When Ru3IrO8 in P2/m is calculated with DFT-LDA, the average distance between Ru and its 6 nearest neighbours is 1.947 Å.
We ran DFT (PBE) on NbRuO4 in P21/c and found that its average distance between Ru and its 6 nearest neighbours is 2.044 Å.